Sn2OF2 [C2/m]
functional: r²SCAN
calculated smallest direct gap: 2.798 eV